First-principles data

MgCu2SiSe3Te [Cm]; HSE06; computed band-gap energy: 1.8 eV